P at the O position (PO) (site 4 of 4) in NaI3O8 [#81] (6.25% P) was studied in PBEsol+SOC, where its total spin magnetic moment of the cell equals 1 μ_B, its highest spin magnetic moment among all atomic sites equals 0.376 μ_B and its largest magnitude of the atomic orbital moment μ_L equals 0.005 μ_B.